Computed values

compound, case, theory, remark, result
one N2 molecule on free-standing graphene with a hexagonal pore made by removing one C6 ring, -, r2SCAN+rVV10, "r2SCAN+rVV10 missed its lab check on the few such cases measured; one such state, which may not be the lowest", energy relative to the free gas (chemisorbed) -3.31 eV
uncoated GaN(10-10) substrate, "ordered monolayer of the carboxylic acid C13H26O2 (R-COOH → RCOO* + H*, R = dodecyl, H* on a surface anion), coverage 4.06 molecules nm⁻², 2 per surface cell", rev-vdW-DF2, this kind of calculation missed its lab check; such changes were mostly too negative, "change in work function on coating (the step in the vacuum level, with no band bending) -0.93 eV"